{"compound": "CdAl4Sb4O", "space_group": "R3m", "method": "HSE06", "computed band gap [eV]": 0.54}
{"compound": "Mo6SnPb", "space_group": "Pm-3", "method": "r2SCAN", "formation energy [eV atom⁻¹]": 0.24}